First-principles data

Compound & System & Theory & Remark & Result \\
\hline
orthorhombic NiGe(011) on rhombohedral MgPSe3(0001) & - & r2SCAN+rVV10 with HSE06 band edges & this method failed a lab check: a barrier's change between two metals on one substrate & Φ_Bn 0.77 eV; Φ_Bp 2.23 eV \\
tetragonal CuAlSe2(110)/tetragonal ZnSnP2(110) & - & r2SCAN+rVV10 & - & work of separation per unit interface area 1.56 J m-2; shortest interfacial contact distance 2.21 Å; interfacial dipole 0.09 eV \\
P substituting for Si at the Er3Si5(0001)/Si(111) interface & 1.3×10¹⁴ atoms/cm² & HSE06 & a lone dopant may differ; an idealized interface; the same calculation in r2SCAN failed its lab check & energy on the substitutional site in the interior of Si relative to the main interface site 0.86 eV; substitutional impurity energy in the third atomic plane of silicon, referenced to the principal interface site 0.72 eV; solute energy relative to the main interface site (substituted for Si, second atomic layer on the Er3Si5 side) 0.00 eV; site energy when replacing silicon in the interior of Er3Si5, with the main interface site taken as zero -0.03 eV \\
GaN/amorphous Ti0.9Nb0.1O1.25N0.53 interface & - & dielectric-dependent PBE0 & a learned potential made the glass & computed dielectric film band gap (E_g) 3.213 eV \\
Lu on top of InP(110) & - & r2SCAN & - & interfacial energy per unit area (γ_int) -4.01 J m-2 \\
PdH on top of 6H-SiC(000-1) & - & r2SCAN with HSE06 band edges & this method failed its lab check & Φ_Bn 1.29 eV; Φ_Bp 1.62 eV \\
V2H on 4H-SiC(000-1) & - & r2SCAN with HSE06 band edges & this method failed its lab check & Φ_Bn 1.08 eV; Φ_Bp 2.06 eV \\
P4/mmm BaNb4O6(001) on P63/mmc Ti(10-10) & - & r2SCAN+rVV10 & - & work of separation per unit area 3.18 J m-2; shortest interfacial contact distance 1.95 Å; Φ(BaNb4O6) − Φ(Ti) -0.64 eV \\